Within ωB97X-D3(BJ), gaseous In(NMe2) (name: (dimethylamido)indium) is found to have a Hirshfeld charge q(In) of 0.29 e and a partial charge of the N(CH₃)₂ ligand by Hirshfeld partitioning of -0.30 e.
Within ωB97X-D3(BJ), gaseous InF(OH)⁺ (singlet, cation of: fluoro(hydroxo)indium) is found to have a Hirshfeld charge q(In) of 1.29 e, a Hirshfeld charge q(F) of -0.22 e and a hydroxo ligand Hirshfeld charge q(OH) of -0.07 e.
Within ωB97X-D3(BJ), gaseous InBr2I (name: dibromoiodoindium) is found to have a Hirshfeld charge q(In) of 0.51 e, a Hirshfeld atomic charge of each Br of -0.20 e and a Hirshfeld charge q(I) of -0.12 e.
gaseous InEt2Cl⁻ (doublet, anion of: chlorodiethylindium) was studied in ωB97X-D3(BJ), where its Hirshfeld charge q(In) equals 0.16 e, its Hirshfeld charge of each ethyl fragment equals -0.35 e, its Hirshfeld charge q(Cl) equals -0.47 e, its Hirshfeld spin population ρ_spin(In) equals 0.71, its Hirshfeld spin population on each ethyl ligand equals 0.12 and its Hirshfeld spin population ρ_spin(Cl) equals 0.04.
Within ωB97X-D3(BJ), gaseous InMe2(acac)⁺ (doublet, cation of: (acetylacetonato)dimethylindium) is found to have a Hirshfeld charge q(In) of 0.68 e, a q_Hirshfeld per Me ligand of -0.09 e, a stockholder (Hirshfeld) charge of the coordinated acetylacetonate of 0.49 e, a Hirshfeld spin population ρ_spin(In) of 0.01, a Hirshfeld fragment spin population per methyl ligand of 0.01 and a Hirshfeld spin population on the acetylacetonato ligand of 0.98.
Within ωB97X-D3(BJ), gaseous InCl3(OMe2)⁻ (doublet, anion of: trichloro(dimethyl ether)indium) is found to have a Hirshfeld charge q(In) of 0.29 e, a Hirshfeld atomic charge of each Cl of -0.42 e, a Hirshfeld charge on the dimethyl ether ligand of -0.03 e, a Hirshfeld spin population ρ_spin(In) of 0.59, an unpaired spin population on each chlorine from Hirshfeld analysis of 0.14 and a Hirshfeld spin population on the dimethyl ether ligand of 0.00.
Within ωB97X-D3(BJ), gaseous InCl(OH)⁻ (singlet, anion of: chloro(hydroxo)indium) is found to have a Hirshfeld charge q(In) of -0.01 e, a Hirshfeld charge q(Cl) of -0.54 e and a hydroxo ligand Hirshfeld charge q(OH) of -0.46 e.
Within ωB97X-D3(BJ), gaseous In(NH3)⁻ (triplet, in loosely held pieces, anion of: ammineindium) is found to have a Hirshfeld charge q(In) of -0.94 e and a Hirshfeld spin population ρ_spin(In) of 1.91.
Within ωB97X-D3(BJ), gaseous InMeBr2⁺ (doublet, cation of: dibromo(methyl)indium) is found to have a Hirshfeld charge q(In) of 0.76 e, a total Hirshfeld charge of the methyl group of 0.07 e, a Hirshfeld atomic charge of each Br of 0.09 e, a Hirshfeld spin population ρ_spin(In) of 0.01, a Hirshfeld spin population on CH₃ of -0.01 and an unpaired spin population on each bromine from Hirshfeld analysis of 0.50.
Within ωB97X-D3(BJ), gaseous InF⁻ (doublet, anion of: indium monofluoride) is found to have a Hirshfeld charge q(In) of -0.50 e, a Hirshfeld charge q(F) of -0.50 e, a Hirshfeld spin population ρ_spin(In) of 0.97 and a Hirshfeld spin population ρ_spin(F) of 0.03.
gaseous InMe2(NMe3)⁻ (singlet, anion of: dimethyl(trimethylamine)indium) was studied in ωB97X-D3(BJ), where its Hirshfeld charge q(In) equals -0.16 e, its q_Hirshfeld per Me ligand equals -0.42 e and its Hirshfeld charge on the trimethylamine ligand equals 0.00 e.
gaseous In(Me-amd)⁺ (doublet, cation of: (N,N'-dimethylacetamidinato)indium) was studied in ωB97X-D3(BJ), where its Hirshfeld charge q(In) equals 0.56 e, its Hirshfeld charge on the N,N'-dimethylacetamidinato ligand equals 0.44 e, its Hirshfeld spin population ρ_spin(In) equals 0.00 and its Hirshfeld spin population on the N,N'-dimethylacetamidinato ligand equals 1.
Within ωB97X-D3(BJ), gaseous InH2Ph (name: dihydrido(phenyl)indium) is found to have a Hirshfeld charge q(In) of 0.48 e, a Hirshfeld net atomic charge of each hydrogen atom bonded only to the central indium atom of -0.15 e and a Hirshfeld charge on the phenyl ligand of -0.18 e.
Within ωB97X-D3(BJ), gaseous InMe3(PMe3)⁻ (doublet, in loosely held pieces, anion of: trimethyl(trimethylphosphine)indium) (remark: the ion is at best metastable) is found to have a Hirshfeld charge q(In) of 0.10 e and a Hirshfeld spin population ρ_spin(In) of 0.73.
Within ωB97X-D3(BJ), gaseous InH2Me⁺ (doublet, cation of: dihydrido(methyl)indium) is found to have a Hirshfeld charge q(In) of 0.83 e, a Hirshfeld net atomic charge of each hydrogen atom bonded only to the central indium atom of -0.04 e, a total Hirshfeld charge of the methyl group of 0.24 e, a Hirshfeld spin population ρ_spin(In) of 0.18, a Hirshfeld spin density on each terminal H of the central In atom of 0.03 and a Hirshfeld spin population on CH₃ of 0.77.
gaseous InMe3(NHMe2)⁻ (doublet, in loosely held pieces, anion of: (dimethylamine)trimethylindium) was studied in ωB97X-D3(BJ) (remark: the ion is at best metastable), where its Hirshfeld charge q(In) equals 0.09 e and its Hirshfeld spin population ρ_spin(In) equals 0.74.
gaseous InMe2(tBu) (name: (tert-butyl)dimethylindium) was studied in ωB97X-D3(BJ), where its Hirshfeld charge q(In) equals 0.57 e, its q_Hirshfeld per Me ligand equals -0.20 e and its Hirshfeld partial charge of the t-Bu group equals -0.17 e.
Within ωB97X-D3(BJ), gaseous InMe2(acac)⁻ (doublet, anion of: (acetylacetonato)dimethylindium) is found to have a Hirshfeld charge q(In) of 0.60 e, a q_Hirshfeld per Me ligand of -0.28 e, a stockholder (Hirshfeld) charge of the coordinated acetylacetonate of -1.04 e, a Hirshfeld spin population ρ_spin(In) of 0.02, a Hirshfeld fragment spin population per methyl ligand of 0 and a Hirshfeld spin population on the acetylacetonato ligand of 0.97.
Within ωB97X-D3(BJ), gaseous In(allyl)3⁻ (doublet, anion of: tris(allyl)indium) is found to have a Hirshfeld charge q(In) of 0.20 e, a Hirshfeld charge on each allyl ligand of -0.40 e, a Hirshfeld spin population ρ_spin(In) of 0.67 and a Hirshfeld spin population on each allyl ligand of 0.11.
gaseous InH2Cl⁻ (doublet, anion of: chlorodihydridoindium) was studied in ωB97X-D3(BJ), where its Hirshfeld charge q(In) equals -0.07 e, its Hirshfeld atomic charge of each H equals -0.22 e, its Hirshfeld charge q(Cl) equals -0.49 e, its Hirshfeld spin population ρ_spin(In) equals 0.78, its unpaired spin population on each hydrogen from Hirshfeld analysis equals 0.08 and its Hirshfeld spin population ρ_spin(Cl) equals 0.06.
Within ωB97X-D3(BJ), gaseous InCl2(StBu)⁺ (doublet, cation of: (tert-butanethiolato)dichloroindium) is found to have a Hirshfeld charge q(In) of 0.68 e, a Hirshfeld atomic charge of each Cl of -0.14 e, a Hirshfeld charge on the tert-butanethiolato ligand of 0.60 e, a Hirshfeld spin population ρ_spin(In) of 0.03, an unpaired spin population on each chlorine from Hirshfeld analysis of 0.00 and a Hirshfeld spin population on the tert-butanethiolato ligand of 0.96.
Within ωB97X-D3(BJ), gaseous In(OMe)3⁻ (doublet, anion of: trimethoxoindium) is found to have a Hirshfeld charge q(In) of 0.38 e, a partial charge on each coordinated methoxy group in the Hirshfeld scheme of -0.46 e, a Hirshfeld spin population ρ_spin(In) of 0.73 and a Hirshfeld spin population of each OMe group of 0.1.
gaseous In(NCO) (name: (isocyanato)indium) was studied in ωB97X-D3(BJ), where its Hirshfeld charge q(In) equals 0.46 e and its Hirshfeld charge on the isocyanato ligand equals -0.45 e.
gaseous InMe2Br⁻ (doublet, anion of: bromodimethylindium) was studied in ωB97X-D3(BJ), where its Hirshfeld charge q(In) equals 0.14 e, its q_Hirshfeld per Me ligand equals -0.33 e, its Hirshfeld charge q(Br) equals -0.48 e, its Hirshfeld spin population ρ_spin(In) equals 0.71, its Hirshfeld fragment spin population per methyl ligand equals 0.12 and its Hirshfeld spin population ρ_spin(Br) equals 0.06.